Simulation summary

At the r2SCAN level, an O atom (neighbours Ga at 1.86 Å (which has 4 O), Zn at 1.99 Å (5 O), Zn at 2.06 Å (5 O), In at 2.34 Å (6 O)) in a-InGaZnO$_{4}$ at a low density of 5.24 g/cm³ (defect-free, quenched sample 5) (remark: not checked against measurements; a learned potential made the glass) shows an initial-state O 1s core-level binding energy shift relative to the O average in the defect-free film of 0.05 eV.